Within GAM, CuAuIn4 [I422] (remark: doubtful) is found to have an enthalpy of mixing ΔH_mix from the I4/mcm end members AuIn2 and CuIn2 of 2.943 meV atom⁻¹.